K3 Si1 Te3 (C2/m, #12) / DFT-r2SCAN / magnetic moment per atom: 0.00 μB/atom
C1 O3 S1 Zn2 (P2, #3) / r2SCAN+rVV10 / formation energy: -1.40 eV atom⁻¹
Cs9(CN)2I7 (Immm) / DFT-HSE06 / theoretical smallest direct band-gap energy E_g,dir: 5.07 eV
Co4 Ni1(103̄) slab (P2₁/m, #11) / DFT-r2SCAN / E_vac − E_F: 4.77 eV
Cu1 Mo2 Pd1 (I4/mmm, #139) / DFT-r2SCAN / atomic volume: 14.3 Å³ per atom
Cr2Ga3Si (C2/m) / DFT-r2SCAN / maximum magnetic moment on an individual atom: 3.47 μB / saturation magnetisation μ_0M_s: 0.12 T / magnitude of the spin polarisation P at the Fermi energy: 16 % / energy change from FM to the most stable non-FM ordering: -37 meV per magnetic atom
Co2 O5 Sb2 (P2₁/c, #14) / r2SCAN+U+rVV10 / ρ_calc: 6.16 g/cm3 / energy relative to competing phases: 99 meV atom⁻¹
Al6 Co1 Fe3 (P4/mmm, #123) / DFT-r2SCAN / energy relative to competing phases: 29 meV atom⁻¹ / electronic DOS g(E_F): 0.23 per eV per atom